Formula & Space group & System & Theory & Result & experiment \\
\hline
rhombohedral PbSb2Te4 & R-3m, no. 166 & temperature: 900, bands: hse06, doping: 20 & Boltzmann transport at a constant relaxation time (r2SCAN's bands fitted to HSE06's, with spin-orbit coupling) & constant-relaxation-time thermoelectric power for 10²⁰ holes/cm³ at 900 K 218 μV K⁻¹; conductivity effective mass at a hole concentration of 10²⁰ cm⁻³ and 900 K 0.26 mₑ; p-type Fermi surface complexity factor Nv*K* at 10²⁰ cm⁻³ and 900 K 6.1; p-type PF_max (900 K, τ = 10 fs) 68.9 μW/(cm K²); maximum p-type power factor along the best axis at 900 K (τ = 10 fs) 101.4 μW/(cm K²); p-type power factor anisotropy at 900 K (best-axis peak over worst-axis value at the same doping) 1.8 & - \\
CdTi2O5 & Cmcm & - & DFT-r2SCAN & mean atomic volume 14.6 Å³/atom & - \\
hexagonal Bi2MnSc6 & P-62m, no. 189 & - & DFT-PBEsol & bulk elastic modulus 74 GPa & - \\
Zn3BeS4 & I-42m & temperature: 300 & DFT-r2SCAN & r2SCAN Boltzmann-transport lattice thermal conductivity κl along the best-conducting direction at 300 K 19.67 W/(m·K); isotope-pure κph at T = 300 K, averaged over directions (BTE, r2SCAN) 20.05 W/(m·K); proportion of heat-carrying phonon scattering due to four-phonon interactions in an r2SCAN BTE calculation at 300 K 9.4 %; Λ at κ_cum/κL = 0.5 (r2SCAN phonon BTE, 300 K) 241.0 nm; phononic thermal conductivity κph parallel to the crystallographic a axis at 300 K from the BTE at the r2SCAN level 18.45 W/(m·K); r2SCAN lattice thermal conductivity κL in the b direction at 300 K from the phonon Boltzmann equation 18.45 W/(m·K) & - \\
hexagonal PrZn5 & P6/mmm, no. 191 & gap: HSE06 & r2SCAN, with independent particles & thickness giving an optical density (OD) of 3 at a wavelength of 193 nm 56 nm; thin-film refractive index (n) at λ = 193 nm 0.59; k_film(193 nm) 2.09 & - \\
Ca4Bi3 & I-43d & - & DFT-r2SCAN & mean atomic volume 32.1 Å³/atom & - \\
Co13Ni16 & I-43m & - & DFT-r2SCAN & magnetization M 1.22 μB per atom & - \\
orthorhombic Cu2MnS3 & Fdd2, no. 43 & - & DFT-r2SCAN & shear modulus μ 19 GPa; Young's modulus 52 GPa & - \\
Zr2CoAl8 & P4/mmm & - & DFT-r2SCAN & current spin polarization P (majority minus minority) 0.00 %; ħω_p (minimum over directions) 2.58 eV; free-carrier plasma frequency along the direction where it is highest 5.14 eV; ρλ 18.0 10⁻¹⁶ Ω m²; minimum ρλ over the transport axes 13.9 10⁻¹⁶ Ω m²; resistivity–mean free path product along the least favorable axis 43.5 10⁻¹⁶ Ω m² & - \\
orthorhombic C2GaNb4 & Cmcm, no. 63 & - & the RPA on formation and cohesion (on r2SCAN's orbitals) & compound formation energy from RPA total energies -0.60 eV atom⁻¹; E_coh (RPA) 7.00 eV atom⁻¹ & - \\
Ba5Sb2O2 & Cc & - & r2SCAN+rVV10 & mean atomic volume 34.7 Å³/atom & - \\
monoclinic CdMg2Se3 & Cc, no. 9 & - & r2SCAN+rVV10 & formation energy per atom -1.21 eV atom⁻¹ & - \\
monoclinic Sc4Zn & C2/m, no. 12 & (40-1) face & DFT-PBEsol & work function φ 3.71 eV & - \\
orthorhombic LaTe6Th & Amm2, no. 38 & - & DFT-r2SCAN & mean atomic volume 32.9 Å³/atom & - \\
orthorhombic magnesium tetraboride (MgB4) & Pnma, no. 62 & - & r2SCAN+rVV10 & density 2.53 g/cc; energy relative to competing phases -3 meV per atom; atomization energy per atom 5.58 eV atom⁻¹ & density 2.495 g/cm³ (pycnometry) \\
orthorhombic La3SbSe2 & Immm, no. 71 & wavelength: 633, thickness: 10 & DFT-PBEsol & polarization contrast in reflectance at 633 nm 2 points; mean absorption cross section per unit volume of a small sphere in water at wavelengths from 400 to 700 nm 13.5 μm² per μm³; mean absorption cross section per unit volume of a small sphere in water at wavelengths from 700 to 1350 nm 16.9 μm² per μm³; ⟨ε2^inter⟩ (λ = 800–2500 nm) 2.7 & - \\